Simulation summary

When ZnTiSiO5 (Cc) is calculated with r²SCAN, the bulk modulus is 217 GPa.
We ran r2SCAN+rVV10 on rhombohedral SnGe5As2 (R3m) and found that its bulk modulus is 57 GPa.